Simulation summary

- hydroxylated rutile SnO2(110) with 4.7 terminal and 4.7 bridging OH groups per nm², reaction O-H* + Sn(iPr)(NMe2)3 → O-Sn(iPr)(NMe2)2* + HNMe2 (first ligand exchange), 1.29 nm² supercell: r2SCAN+rVV10 (remark: this method missed its lab check on barriers; a barrierless path may exist; a lower path may exist; sensitive to the slab's thickness) activation barrier relative to the adsorbed state 0.06 eV, ETS − E(separated reactants) -1.11 eV